Computed values

Q: What does ωB97M-V//ωB97X-D3(BJ) give for gaseous In(OH)3 (name: trihydroxoindium) (remark: not checked against measurements)?
A: The vertical ionisation energy (VIE) is 11.36 eV, the adiabatic ionization energy (AIE) is 10.23 eV, the VEA is 0.34 eV, the adiabatic electron affinity EA_ad is 1.30 eV and the vertical electron detachment energy of the anion is 2.49 eV.

Q: What does r2SCAN-D4//ωB97X-D3(BJ) give for gaseous HfH2 (name: hafnium dihydride) (remark: not checked against measurements)?
A: The vertical ionisation energy (VIE) is 7.36 eV, the adiabatic ionization energy (AIE) is 7.07 eV, the VEA is 0.60 eV, the adiabatic electron affinity EA_ad is 0.63 eV and the vertical electron detachment energy of the anion is 0.75 eV.

Task: estimate the PBE0-D3(BJ)//ωB97X-D3(BJ) result for gaseous Y(NH2)3 (name: triamidoyttrium) (remark: not checked against measurements).
Answer: vertical ionisation energy (VIE) 8.08 eV, adiabatic ionization energy (AIE) 7.80 eV, adiabatic electron affinity EA_ad 0.27 eV and vertical electron detachment energy of the anion 0.55 eV

Q: What does B2GP-PLYP-D3(BJ)//ωB97X-D3(BJ) give for gaseous CF3CO (name: trifluoroacetyl radical) (remark: not checked against measurements)?
A: The vertical ionisation energy (VIE) is 9.97 eV, the VEA is 0.85 eV and the vertical electron detachment energy of the anion is 1.94 eV.

Task: estimate the r2SCAN-D4//ωB97X-D3(BJ) result for gaseous CHF2CF2 (name: 1,1,2,2-tetrafluoroethyl radical) (remark: not checked against measurements).
Answer: vertical ionisation energy (VIE) 10.19 eV, VEA 0.26 eV and vertical electron detachment energy of the anion 2.28 eV

Task: estimate the PBE0-D3(BJ)//ωB97X-D3(BJ) result for gaseous CrOF (name: fluorooxochromium) (remark: not checked against measurements).
Answer: vertical ionisation energy (VIE) 9.63 eV, adiabatic ionization energy (AIE) 9.43 eV, VEA 1.34 eV, adiabatic electron affinity EA_ad 1.58 eV and vertical electron detachment energy of the anion 1.84 eV

Q: What does PBE0-D3(BJ)//ωB97X-D3(BJ) give for gaseous MoHF5 (name: pentafluorohydridomolybdenum) (remark: not checked against measurements)?
A: The vertical ionisation energy (VIE) is 12.71 eV, the IP_ad (cation rearranges during geometry optimization) is 7.97 eV, the VEA is 2.92 eV, the adiabatic electron affinity EA_ad is 3.62 eV and the vertical electron detachment energy of the anion is 4.31 eV.

Task: estimate the PBE0-D3(BJ)//ωB97X-D3(BJ) result for gaseous WOCl4(PMe3) (name: tetrachlorooxo(trimethylphosphine)tungsten) (remark: not checked against measurements).
Answer: vertical ionisation energy (VIE) 9.40 eV, adiabatic ionisation energy (cation relaxes to weakly associated fragments) 8.27 eV, VEA 2.79 eV, adiabatic electron affinity EA_ad 3.17 eV and vertical electron detachment energy of the anion 3.47 eV

Task: estimate the B2GP-PLYP-D3(BJ)//ωB97X-D3(BJ) result for gaseous ZnCl(OCH2CF3) (name: chloro(2,2,2-trifluoroethoxo)zinc) (remark: not checked against measurements).
Answer: vertical ionisation energy (VIE) 10.83 eV, adiabatic ionization energy (AIE) 10.37 eV, adiabatic electron affinity EA_ad 1.10 eV and vertical electron detachment energy of the anion 2.62 eV

Task: estimate the PBE0-D3(BJ)//ωB97X-D3(BJ) result for gaseous WOCl4 (name: tetrachlorooxotungsten) (remark: not checked against measurements).
Answer: vertical ionisation energy (VIE) 10.79 eV, adiabatic ionization energy (AIE) 10.24 eV, VEA 3.37 eV, adiabatic electron affinity EA_ad 3.57 eV and vertical electron detachment energy of the anion 3.80 eV

Q: What does r2SCAN-D4//ωB97X-D3(BJ) give for gaseous Ta(OEt)3 (name: triethoxotantalum) (remark: not checked against measurements)?
A: The vertical ionisation energy (VIE) is 5.44 eV and the adiabatic ionization energy (AIE) is 5.32 eV.

Task: estimate the B2GP-PLYP-D3(BJ)//ωB97X-D3(BJ) result for gaseous InH2(NH2) (name: amidodihydridoindium) (remark: not checked against measurements).
Answer: vertical ionisation energy (VIE) 9.20 eV, adiabatic ionization energy (AIE) 8.53 eV, adiabatic electron affinity EA_ad 0.26 eV and vertical electron detachment energy of the anion 0.98 eV

Task: estimate the B2GP-PLYP-D3(BJ)//ωB97X-D3(BJ) result for gaseous TaMeCl4 (name: tetrachloro(methyl)tantalum) (remark: not checked against measurements).
Answer: vertical ionisation energy (VIE) 10.82 eV, adiabatic ionization energy (AIE) 9.00 eV, VEA 1.82 eV, adiabatic electron affinity EA_ad 2.09 eV and vertical electron detachment energy of the anion 2.35 eV

Q: What does PBE0-D3(BJ)//ωB97X-D3(BJ) give for gaseous MoF3Cl2 (name: dichlorotrifluoromolybdenum) (remark: not checked against measurements)?
A: The vertical ionisation energy (VIE) is 9.91 eV, the adiabatic ionization energy (AIE) is 9.55 eV, the VEA is 3.08 eV, the adiabatic electron affinity EA_ad is 3.57 eV and the vertical electron detachment energy of the anion is 4.00 eV.

Q: What does r2SCAN-D4//ωB97X-D3(BJ) give for gaseous MnI(CO) (name: carbonyliodomanganese) (remark: not checked against measurements)?
A: The vertical ionisation energy (VIE) is 7.58 eV, the adiabatic ionization energy (AIE) is 7.34 eV and the adiabatic electron affinity EA_ad is 1.62 eV.

Q: What does ωB97M-V//ωB97X-D3(BJ) give for gaseous ZrCl2(NEtMe) (name: dichloro(ethylmethylamido)zirconium) (remark: not checked against measurements)?
A: The vertical ionisation energy (VIE) is 6.89 eV, the IP_ad (cation rearranges during geometry optimization) is 6.59 eV, the VEA is 0.71 eV, the adiabatic electron affinity EA_ad is 0.82 eV and the vertical electron detachment energy of the anion is 0.86 eV.

Q: What does B2GP-PLYP-D3(BJ)//ωB97X-D3(BJ) give for gaseous YCl3(OH2) (name: aquatrichloroyttrium) (remark: not checked against measurements)?
A: The vertical ionisation energy (VIE) is 11.13 eV, the adiabatic ionization energy (AIE) is 10.02 eV, the VEA is 0.52 eV, the adiabatic electron affinity EA_ad is 0.77 eV and the vertical electron detachment energy of the anion is 1.44 eV.

Task: estimate the B2GP-PLYP-D3(BJ)//ωB97X-D3(BJ) result for gaseous 2-C4F8 (name: (E)-octafluoro-2-butene).
Answer: vertical ionisation energy (VIE) 11.52 eV and adiabatic ionization energy (AIE) 10.84 eV

Q: What does r2SCAN-D4//ωB97X-D3(BJ) give for gaseous 4-ClC6H4NH2 (name: 4-chloroaniline) (remark: this method's mean absolute error is over its lab check's limit)?
A: The vertical ionisation energy (VIE) is 7.70 eV.

Q: What does ωB97M-V//ωB97X-D3(BJ) give for gaseous Mg(thd) (name: (2,2,6,6-tetramethyl-3,5-heptanedionato)magnesium) (remark: not checked against measurements)?
A: The vertical ionisation energy (VIE) is 6.04 eV, the adiabatic ionization energy (AIE) is 5.74 eV, the VEA is 0.53 eV, the adiabatic electron affinity EA_ad is 0.73 eV and the vertical electron detachment energy of the anion is 0.90 eV.

Task: estimate the ωB97M-V//ωB97X-D3(BJ) result for gaseous AlMe2(NH3) (name: amminedimethylaluminium) (remark: not checked against measurements).
Answer: vertical ionisation energy (VIE) 5.69 eV, adiabatic ionization energy (AIE) 4.73 eV, VEA 0.13 eV, adiabatic electron affinity EA_ad 0.33 eV and vertical electron detachment energy of the anion 0.49 eV

Q: What does r2SCAN-D4//ωB97X-D3(BJ) give for gaseous AgH (name: silver monohydride) (remark: not checked against measurements)?
A: The vertical ionisation energy (VIE) is 9.34 eV, the adiabatic ionization energy (AIE) is 9.30 eV, the VEA is 0.62 eV, the adiabatic electron affinity EA_ad is 0.66 eV and the vertical electron detachment energy of the anion is 0.69 eV.

Task: estimate the r2SCAN-D4//ωB97X-D3(BJ) result for gaseous CF4 (name: carbon tetrafluoride) (remark: this method's mean absolute error is over its lab check's limit).
Answer: vertical ionisation energy (VIE) 14.95 eV

Task: estimate the CCSD(T)//ωB97X-D3(BJ) result for gaseous MgMeCl (name: chloro(methyl)magnesium) (remark: not checked against measurements).
Answer: vertical ionisation energy (VIE) 9.98 eV, adiabatic ionization energy (AIE) 9.25 eV, adiabatic electron affinity EA_ad 0.49 eV and vertical electron detachment energy of the anion 1.09 eV